amorphous InGaZnO4, O atom (bonded to 1 In, 1 Ga and 1 Zn; 3.44 Å from the defect) at an O vacancy (charge 0; the missing O was bonded to 1 Ga and 2 Zn; nearest metals Zn at 1.8 Å, Zn at 2.4 Å, Ga at 3.5 Å, Zn at 3.6 Å and Zn at 3.6 Å) by HSE06 on r²SCAN geometries (remark: such values missed their lab check; a learned potential made the glass; it may ionize in a larger cell; includes a lasting rearrangement of the glass) → nuclear quadrupole coupling constant C_Q of ¹⁷O 5.49 MHz